With RPBE, we obtain for diffusion of the Sc self-interstitial along the coincidence interface of Al3Sc(111) with N-terminated WC-type TaN(0001) (1:4 heterointerface supercell, azimuthal angle 0°, misfit strain of -1.6% and -1.6% accommodated in TaN) (remark: the same calculation in r2SCAN missed its lab check; an idealized interface; the defect's lowest form includes an antisite, and might come apart; the defect probably lies lower away from the interface) an energy change on moving the defect from bulk Al3Sc to the boundary (negative if energetically favourable) of -1.88 eV.